Simulation summary

HoCo3B2 (P6/mmm) by r²SCAN => rms vibrational amplitude of holmium along a single axis at T = 298 K 0.065 Å, rms vibrational amplitude of cobalt along a single axis at T = 298 K 0.058 Å, rms vibrational amplitude of boron along a single axis at T = 298 K 0.070 Å
Zn4Se3S (P-43m) by r²SCAN => rms vibrational amplitude of zinc along a single axis at T = 298 K 0.109 Å, rms vibrational amplitude of selenium along a single axis at T = 298 K 0.094 Å, rms vibrational amplitude of sulfur along a single axis at T = 298 K 0.093 Å
Bi2NiMnO6 (C2/c) by r2SCAN+U => rms vibrational amplitude of bismuth along a single axis at T = 298 K 0.078 Å, rms vibrational amplitude of nickel along a single axis at T = 298 K 0.067 Å, rms vibrational amplitude of manganese along a single axis at T = 298 K 0.058 Å, rms vibrational amplitude of oxygen along a single axis at T = 298 K 0.085 Å
La3MnFeS7 (#173) by r²SCAN => rms vibrational amplitude of lanthanum along a single axis at T = 298 K 0.095 Å, rms vibrational amplitude of manganese along a single axis at T = 298 K 0.102 Å, rms vibrational amplitude of iron along a single axis at T = 298 K 0.093 Å, rms vibrational amplitude of sulfur along a single axis at T = 298 K 0.097 Å
BaGe4O9 (P321) by r²SCAN => rms vibrational amplitude of barium along a single axis at T = 298 K 0.099 Å, rms vibrational amplitude of germanium along a single axis at T = 298 K 0.068 Å, rms vibrational amplitude of oxygen along a single axis at T = 298 K 0.089 Å
Mn4GaAl (#2) by r²SCAN => rms vibrational amplitude of manganese along a single axis at T = 298 K 0.084 Å, rms vibrational amplitude of gallium along a single axis at T = 298 K 0.085 Å, rms vibrational amplitude of aluminum along a single axis at T = 298 K 0.084 Å
V3Sb2 (#12) by r²SCAN => rms vibrational amplitude of vanadium along a single axis at T = 298 K 0.073 Å, rms vibrational amplitude of antimony along a single axis at T = 298 K 0.075 Å
Zn2AlCr3S8 (#166) by r²SCAN => rms vibrational amplitude of zinc along a single axis at T = 298 K 0.088 Å, rms vibrational amplitude of aluminum along a single axis at T = 298 K 0.083 Å, rms vibrational amplitude of chromium along a single axis at T = 298 K 0.072 Å, rms vibrational amplitude of sulfur along a single axis at T = 298 K 0.076 Å
CoGaV3Se8 (R3m) by r²SCAN => rms vibrational amplitude of cobalt along a single axis at T = 298 K 0.091 Å, rms vibrational amplitude of gallium along a single axis at T = 298 K 0.085 Å, rms vibrational amplitude of vanadium along a single axis at T = 298 K 0.082 Å, rms vibrational amplitude of selenium along a single axis at T = 298 K 0.086 Å
La2OSeF2 (#176) by r²SCAN => rms vibrational amplitude of lanthanum along a single axis at T = 298 K 0.075 Å, rms vibrational amplitude of oxygen along a single axis at T = 298 K 0.084 Å, rms vibrational amplitude of selenium along a single axis at T = 298 K 0.088 Å, rms vibrational amplitude of fluorine along a single axis at T = 298 K 0.098 Å
Mn3In2Cl8 (#12) by r2SCAN+U+rVV10 => rms vibrational amplitude of manganese along a single axis at T = 298 K 0.154 Å, rms vibrational amplitude of indium along a single axis at T = 298 K 0.201 Å, rms vibrational amplitude of chlorine along a single axis at T = 298 K 0.168 Å
Ba6PdSe5 (#12) by r2SCAN+rVV10 => rms vibrational amplitude of barium along a single axis at T = 298 K 0.109 Å, rms vibrational amplitude of palladium along a single axis at T = 298 K 0.139 Å, rms vibrational amplitude of selenium along a single axis at T = 298 K 0.110 Å